orthorhombic TiSi(001) deposited on cubic UN2(111) | r2SCAN+rVV10 with HSE06 band edges (remark: this method failed a lab check: a barrier's change between two metals on one substrate) | electron barrier height: 0.20 eV | hole barrier height: 1.14 eV
hexagonal Cr2AlC(0001)/tetragonal BaO2(001) junction | r2SCAN+rVV10 (remark: this method failed a lab check: work of separation) | work of separation (WoS): 4.63 J/m²